- amorphous 1:2:1 indium-gallium-zinc oxide, Zn atom (bonded to 4 O at 1.93 to 2.05 Å), defect-free, quenched sample 3: DFT-r2SCAN (remark: such values missed their lab check; a learned potential made the glass) ⁶⁷Zn quadrupolar coupling constant C_Q 14.9 MHz, asymmetry parameter of the nuclear quadrupole interaction 0.89
- isolated neutral Mg–Te diatomic system, lowest electronic state found, relative to the separate atoms: scalar-relativistic MP2 (remark: not checked against measurements; the basis may hold a barely bound electron too tightly) interaction energy at a separation of 0.4 Å 2235.4 eV
- one N atom replacing one O atom in amorphous In-Ga-Zn oxide (In:Ga:Zn atomic ratio 3:1:1), charge 0, with N bonded to Zn at 1.92 Å, Zn at 1.99 Å, In at 2.09 Å: DFT-r2SCAN (remark: a learned potential made the glass) Bader charge on that N atom -1.08 e
- α-cristobalite SiO2(101) slab with single (Q3) silanols at a coverage of 4.9 nm⁻², surface O atom (bonded to Si, and to Hf of the adsorbate; 0.1 Å above the adsorbate-free surface's top heavy atom) beside reacted Hf(NEtMe)4 (turned into C12H34HfN4 (with H2 from the slab, on O)), coverage 0.61 per nm²: HSE06 ΔSCF on r²SCAN+rVV10 geometries (remark: its lab check passed, but had no case like this; other products may be lower) O 1s binding energy (referenced to the vacuum level of the adsorbate-free surface, calibrated to one measured line) 536.96 eV, E_B(O 1s) − E_B(substrate O 1s) -0.99 eV
- V_O–2H complex near the interface of m-HfO2(001) on a-SiO2, 1.5 Å into the monoclinic HfO2 from interface 1: HISS (remark: one site in one model; not checked against measurements) passivation reaction energy (negative if exothermic) exchanging atoms with H2 molecules (Fermi level at mid-gap of monoclinic HfO2) -1.80 eV
- amorphous Si2N2O at surface coverages of 1.7 nm⁻² for NH2, 3.4 nm⁻² for OH and 3.4 nm⁻² for NH, band of the Si-N stretch of NH2 bonded to Si (mixed with the motion of the slab's own bonds; antisymmetric Si-N stretch of NH bonded to two Si; 3 modes per cell), 1.2 nm² cell: DFT-PBEsol (remark: not checked against measurements; one small patch, and a learned potential made the glass; rough, from few k-points) infrared intensity per cell, sum of the two in-plane polarizations 450 km/mol
- SiO2/Si0.75Ge0.25(001) strained to Si, Si atom (bonded to 4 O at 1.61 to 1.62 Å; 5.9 Å into the amorphous SiO2 from the interface) in a stack: DFT-HSE06 (remark: one small model of the interface; the alloy is an ordered stand-in) net charge on Si from ground-state IAO population analysis 1.85 e
- IrAl (Pm-3m), interstitial S, most stable site, S next to 2 Al and 3 Ir, S taken from H2S with release of H2: r²SCAN+rVV10 on rescaled r²SCAN geometries (remark: not checked against measurements; the real crystal is probably full of vacancies, unlike this ideal one; the small cell strains the interstitial, raising its energy) solution energy without ZPE correction 6.99 eV, ZPE-corrected solution energy (ZPE from r2SCAN) 6.93 eV
- 3C-SiC, vacant carbon site complexed with a nitrogen-for-carbon substitution (VC–NC), 3C polytype, charge 0, spin 1/2, about Cs symmetry, nucleus: Si with 4 C at 1.88 to 1.89 Å, 3.05 Å from the atom with the most spin, mean of 2 alike: DFT-HSE06 (remark: the isotropic part lacks core polarization) isotropic hyperfine interaction with the ²⁹Si nucleus -9.48 MHz, axial component b of the ²⁹Si hyperfine tensor (A∥ = a + 2b) -1.34 MHz
- CoGa3 (P42/mnm, #136), r2SCAN structure: r²SCAN+SOC Sharvin conductance per unit area through the (001) plane 0.238 ×10¹⁵ S/m², Sharvin conductance per unit area through the (100) plane 0.217 ×10¹⁵ S/m², Sharvin conductance per unit area through the (110) plane 0.204 ×10¹⁵ S/m², Sharvin conductance per unit area through the (101) plane 0.216 ×10¹⁵ S/m², Sharvin conductance per unit area through the (111) plane 0.217 ×10¹⁵ S/m²
- benzotriazole adsorbed on bare CoSi2(111), ending in a Si-Co-Si trilayer, coverage 0.91 per nm², intact: r²SCAN+rVV10 (remark: not checked against measurements) adsorption energy, defined as E(adsorbate/surface) − E(surface) − E(free adsorbate) -1.53 eV
- rutile GeO2 (P42/mnm, #136), hydrogen in an interstitial position complexed with a nitrogen-for-oxygen substitution (H_i–N_O), in its lowest form at each charge: DFT-r2SCAN (remark: not checked against measurements) defect relaxation volume for q = 0 3.5 Å3, formation energy sensitivity to equibiaxial tensile strain in the (001) plane for the defect with charge 0, ∂E_form/∂ε -72 meV/%, strain derivative of the defect formation energy for uniaxial stress along [100] (tensile strain positive), charge state 0, minimum over defect orientations -56 meV/%, strain derivative of the defect formation energy for uniaxial stress along [100] (tensile strain positive), charge state 0, maximum over defect orientations 18 meV/%